{"formula": "reidite (ZrSiO4)", "sg": "I41/a", "case": "neutral Zr vacancy, 24-atom cell, from the pure elements", "xc": "LDA", "remark": "doubtful: it includes the strain energy of another functional's geometry", "formation energy [eV]": 17.75}
{"formula": "InGaAs₂", "sg": "R3m, #160", "case": "neutral point defect In_Ga (site 1 of 2), 32-atom cell, from the pure elements", "xc": "revPBE", "remark": "doubtful: it includes the strain energy of another functional's geometry", "formation energy [eV]": 0.32}
{"formula": "Ga₃AlO₆", "sg": "Cm, #8", "case": "neutral point defect V_O (site 4 of 6), 30-atom cell, from the pure elements", "xc": "PBE", "remark": "doubtful: it includes the strain energy of another functional's geometry", "formation energy [eV]": 4.25}
{"formula": "2H-WS2", "sg": "P63/mmc", "case": "neutral Cu interstitial, 24-atom cell, W-rich", "xc": "vdW-DF-cx", "remark": "doubtful: it includes the strain energy of another functional's geometry", "formation energy [eV]": 1.97}
{"formula": "ZrTa₄C₅", "sg": "R-3m, #166", "case": "neutral point defect V_Zr, 40-atom cell, from the pure elements", "xc": "PBEsol", "formation energy [eV]": 6.45}
{"formula": "LiH", "sg": "R-3m, #166", "case": "neutral point defect Liᵢ, under -2.4% of biaxial strain in the (111) plane, 54-atom cell, H-rich", "xc": "PBE+D3(BJ)", "remark": "doubtful: it includes the strain energy of another functional's geometry", "formation energy [eV]": 3.53}
{"formula": "In₃Al₂As₅", "sg": "R3m, #160", "case": "neutral point defect V_Al (site 2 of 2), 40-atom cell, from the pure elements", "xc": "r2SCAN", "formation energy [eV]": 3.91}
{"formula": "SnGeSe₄", "sg": "P-3m1, #164", "case": "neutral point defect Ge_Sn, 36-atom cell, from the pure elements", "xc": "LDA", "formation energy [eV]": 0.55}
{"formula": "CdO", "sg": "Fm-3m, #225", "case": "neutral point defect V_O, 32-atom cell, Cd-rich", "xc": "PBEsol", "formation energy [eV]": 0.62}
{"formula": "double perovskite Ba₂NiMoO₆", "case": "neutral point defect V_O, 30-atom cell, from the pure elements", "xc": "PBE", "formation energy [eV]": 3.47}
{"formula": "Ge₃Si₃N₈", "sg": "Pm, #6", "case": "neutral point defect V_Si (site 2 of 3), 28-atom cell, from the pure elements", "xc": "PBEsol", "formation energy [eV]": 11.53}
{"formula": "ZrNbN₂", "sg": "Pmma, #51", "case": "neutral point defect V_N (next to 2 Nb and 4 Zr), 32-atom cell, from the pure elements", "xc": "PBE", "remark": "doubtful: it includes the strain energy of another functional's geometry", "formation energy [eV]": 3.28}
{"formula": "CoNiSi4", "sg": "P4/mmm", "case": "neutral Co vacancy, 24-atom cell, from the pure elements", "xc": "PBE", "formation energy [eV]": 3.00}
{"formula": "CdZnSi₂O₆", "sg": "R3, #146", "case": "neutral point defect V_Si (site 2 of 2), 40-atom cell, from the pure elements", "xc": "PET-OMat-S (machine-learned potential)", "formation energy [eV]": 12.66}
{"formula": "In₂TeSe", "sg": "Pmn2₁, #31", "case": "neutral point defect V_In (site 1 of 4), 32-atom cell, from the pure elements", "xc": "LDA", "remark": "doubtful", "formation energy [eV]": 1.82}
{"formula": "RuCoNi₂Ge₄", "sg": "Pm, #6", "case": "neutral point defect V_Co (site 1 of 2), 32-atom cell, from the pure elements", "xc": "PET-OMat-S (machine-learned potential)", "formation energy [eV]": 0.78}
{"formula": "WSSe", "sg": "P3m1, #156", "case": "neutral point defect V_Se (site 4 of 4), 36-atom cell, from the pure elements", "xc": "PET-MAD-S 1.6 (machine-learned potential)", "remark": "doubtful: it includes the strain energy of another functional's geometry", "formation energy [eV]": 2.83}
{"formula": "TaNbCo6", "sg": "P-6m2", "case": "neutral O interstitial, 24-atom cell, from the pure elements", "xc": "PBEsol", "formation energy [eV]": -1.02}
{"formula": "PbSi3Ge4", "sg": "P-4m2", "case": "neutral Ge vacancy (next to 4 Si), 32-atom cell, from the pure elements", "xc": "PBEsol", "formation energy [eV]": 0.61}
{"formula": "MgZnGa₄O₈", "sg": "F-43m, #216", "case": "neutral point defect Zn_Ga, 28-atom cell, from the pure elements", "xc": "PBE+D3", "remark": "doubtful: it includes the strain energy of another functional's geometry", "formation energy [eV]": 3.07}
{"formula": "BP", "sg": "Imm2, #44", "case": "neutral point defect Liᵢ, under -1.2% of biaxial strain in the (110) plane, 32-atom cell, B-rich", "xc": "SCAN", "remark": "doubtful: it includes the strain energy of another functional's geometry", "formation energy [eV]": 2.13}
{"formula": "TiTaCo₃Al₃", "sg": "P-4m2, #115", "case": "neutral point defect Ti_Ta, 32-atom cell, from the pure elements", "xc": "MACE-MPA-0 (machine-learned potential)", "formation energy [eV]": -0.68}
{"formula": "Pb₅S₄Se", "sg": "C2/m, #12", "case": "neutral point defect V_Pb (next to 5 S and 1 Se), 30-atom cell, from the pure elements", "xc": "PET-OMat-S (machine-learned potential)", "formation energy [eV]": 1.86}
{"formula": "Sn₂PbSeTe₂", "sg": "P3m1, #156", "case": "neutral point defect Pb_Sn (next to 6 Te), 24-atom cell, from the pure elements", "xc": "PET-OMAD-S (machine-learned potential)", "formation energy [eV]": -0.13}